Crystal  Space group  Case  Functional  Remark  Result  measured
CdSnPSb  R3m, no. 160  -  PBE+D3(BJ)  doubtful: it includes the strain energy of another functional's geometry  formation energy per atom 0.0 eV per atom  -
TaW3Mo2  Amm2  +6.75% shear strain between [100] and [001]  DFT-r2SCAN  -  DOS near EF (about ±0.2 eV) 0.415 states/eV per atom; elastic strain energy 29.03 meV atom⁻¹; shearing stress (τ) 8.459 GPa  -
hcp tungsten  -  -  DFT-PBEsol  -  density 19.01 g cm⁻³; average nearest-neighbor distance 2.753 angstrom; cell parameter a 2.753 angstrom; c 4.893 angstrom; mean W-site bond distance (CN = 12) 2.836 angstrom  W (Im-3m): density = 19.3 g/cm³ (bulk)
K₄MnNi₃F₁₂  R-3m, no. 166  -  DFT-r2SCAN  -  magnetic moment per atom 0.1 μB per atom  -
Ga4NAs3  I-42m  -  DFT (LDA)  -  V/N 19 Å³/atom  -
ordered In₀.₅Al₀.₅Sb  R3m, no. 160  -3% [0001] uniaxial strain  GW (G0W0@PBE)  -  calculated lowest direct bandgap 0.812 eV  -
ordered Hf₀.₅Zr₀.₅S₂  P-3m1, no. 164  ε_biax = -1.6% in the (0001) plane  GW (G0W0@PBE)  -  calculated lowest direct bandgap 2.364 eV  -
MnCo2Pt3Ni2  P4mm  -  DFT-r2SCAN  doubtful: it includes the strain energy of another functional's geometry  formation energy per atom -0.1 eV per atom  -
PbGeSSe  R3m  -  DFT-r2SCAN  -  calculated E_gap 0.3 eV  -
KNiSiO₄  P6₃, no. 173  -  PBE+U  -  formation energy per atom -2.2 eV per atom  -
CsLiSnN₂  P-4m2, no. 115  under biaxial strain of +1% in the (001) plane, other dimensions fixed  DFT-PBEsol  -  average nearest-neighbor distance 2.311 angstrom; minimum distance from Cs to its nearest neighbors 3.081 angstrom; longest Cs–neighbour distance in the first coordination sphere 3.782 angstrom  -
ordered Hf₀.₅Ti₀.₅N  C2, no. 5  -  PET-OMat-S (machine-learned potential)  -  formation energy per atom -1.8 eV per atom  -
Sc₂MnFeO₆  Fm-3m, no. 225  -  PET-OMat-S (machine-learned potential)  without LO-TO splitting  highest Γ-point phonon frequency 796 cm^-1  -
Ba2GeO4  Pnma  -  DFT-PBEsol  -  V/N 17 Å³/atom  -
FeCo₂Pt  P2/m, no. 10  -  DFT-PBE  -  DOS near EF (about ±0.2 eV) 0.894 states/eV per atom; Fermi-surface average of vF 3.001 10⁵ m/s; near-EF spin polarization -60.58 %; highest spin moment of any atom 2.727 Bohr magnetons  -
MnFe₂Ni₃  P4/mmm, no. 123  ε_biax = -1% in the (001) plane  DFT-PBE  -  magnetic moment per atom 1.4 μB per atom  -
LuOBiS2  P4/nmm  -  MACE-MPA-0+D3(BJ) (machine-learned potential)  -  compression modulus 66 GPa  -
BiSbTe₃  Cm, no. 8  -  PBE+D3(BJ)  -  V/N 33 Å³/atom  -
HfSiC2  R3m  -2% biaxial strain in the (0001) plane  DFT-PBEsol  -  cell parameter a 3.216 angstrom; c 16.86 angstrom; density 7.608 g cm⁻³; average nearest-neighbor distance 1.952 angstrom; minimum distance from Hf to its nearest neighbors 2.079 angstrom; longest Hf–neighbour distance in the first coordination sphere 2.216 angstrom  -
HfTa  Cm, no. 8  -  PET-MAD-S 1.6 (machine-learned potential)  -  V/N 20 Å³/atom  -
TaSi2C2Sn  P3m1  -  TPSS  -  DOS near EF (about ±0.2 eV) 0.523 states/eV per atom  -
CuPt-ordered Ga₀.₅Al₀.₅As  -  -0.75% [0001] uniaxial strain  PET-OMat-S+D3(BJ) (machine-learned potential)  -  elastic strain energy 0.526 meV atom⁻¹; uniaxial stress (+ tensile, − compressive) -0.957 GPa  -
Mg₆S₅Te  P3m1, no. 156  -  PET-OMat-S (machine-learned potential)  -  elastic stiffness constant C44 16.04 GPa  -
Ni8Ge3Si  Imm2  -  DFT-PBEsol  -  longest Ni–neighbour distance in the first coordination sphere 2.652 angstrom  -